Simulation summary

Formula; Functional; Remark; Static dielectric constant ε_0
amorphous La60Ta33Te7 oxide; r²SCAN; a learned potential made the glass; 21.4
non-crystalline 83.6ZnO–5.8In₂O₃–10.6SiO₂ (mol%); r²SCAN; a learned potential made the glass; 11.0
non-crystalline 76.1SiO₂–8.7P₂O₅–15.2MgO (mol%); r²SCAN; a learned potential made the glass; 4.65
non-crystalline 47.8Al₂O₃–26.1Lu₂O₃–15.7SiO₂–10.4HfO₂ (mol%); r²SCAN; a learned potential made the glass; 9.67